First-principles data

Task: estimate the vdW-DF3-opt1 result for MgZr3N4 (space group I4/mmm).
Answer: density of states within about 0.2 eV of the Fermi level 0.224 states/eV per atom